Simulation summary

At the r²SCAN level, PbScS2 (R-3m) shows a density of 5.71 g/cm³, an E_hull (compound itself excluded from the hull) of 105 meV/atom, an atomisation energy per atom of 4.63 eV atom⁻¹ and a density of states at the Fermi energy of 0.20 per eV per atom.
According to r2SCAN+rVV10, the (1 0 0) face of orthorhombic potassium palladium arsenide K2PdAs2 (Cmcm, #63) has an IP of 2.47 eV.
According to r2SCAN+U, triclinic Mo31SiO47N (P1, #1) has a shear modulus μ of 63 GPa and an elastic modulus of 170 GPa.
According to r2SCAN+rVV10, the (0 0 1) face of orthorhombic VO(AsO4) (Pnma, #62) has a γ_surf of 0.73 J m-2.
At the r²SCAN level, the (110) surface of Nd11Ni4In9 (Cmmm) (no spin) shows a γ_surf of 0.96 J m-2.
At the r2SCAN+U level, cubic W(AsO3)(AsO4) (P213, #198) shows an atomic volume of 14.4 Å3/atom.
According to r²SCAN, monoclinic Hf3Zr3O10Se2 (Pc, #7) has a shear modulus μ of 95 GPa and an elastic modulus of 240 GPa.
At the the study of doping limits (r2SCAN+rVV10, against HSE06's band edges) level, In2TeSe (P-6m2) shows an n-type pinning energy below the CBM of -0.88 eV, a VBM-referenced Fermi energy at the hole-doping limit of -0.39 eV and a higher of the two doping limits, each measured into the gap from its band edge of -0.39 eV.
At the HSE06+D3 level, tetragonal copper zinc gallium telluride CuZn2GaTe4 (I-42m, #121) shows an E_form of -0.43 eV atom⁻¹.
According to r2SCAN, against HSE06's band edges, an antimony atom occupying a tellurium lattice site (SbTe) in orthorhombic magnesium beryllium telluride MgBe3Te4 (Pmn21, #31) has a dopant acceptor level above the VBM of 0.88 eV and a depth ΔE of the deepest defect level from the closer of Ec and Ev of 0.88 eV.
At the r2SCAN+rVV10 level, orthorhombic scandium copper silicide Sc2CuSi (Amm2, #38) shows an average vacancy-set energy of 2.05 eV.
According to r2SCAN+rVV10, Na2Zr2In2N (P-3m1) has an atomic volume of 21.8 Å3/atom.
At the r2SCANh level, orthorhombic Ag3SBr (Cmcm, #63) shows a net magnetization of 0.00 μB per atom.
At the r²SCAN level, orthorhombic ThMgCo2 intermetallic (Pmma, #51) shows a net magnetization of 0.72 μB per atom.
According to r²SCAN, BiIr2O6 (P-31m) has a site magnetic moment (max.) of 0.55 μ_B, a saturation magnetisation μ_0M_s of 0.00 T and an energy advantage of parallel spin alignment over the best alternative arrangement of -24 meV per magnetic atom.
At the r²SCAN level, the (2 1 1) face of cubic palladium zinc aluminum germanide Pd8Zn3Al4Ge (Pm-3m, #221) shows a γ_surf of 1.36 J m-2.